Simulation summary

Cu₂Al₃Co in P4mm, tetragonal (at 1.5 GPa) was studied in PBE, where its calculated band gap equals 0.00 eV.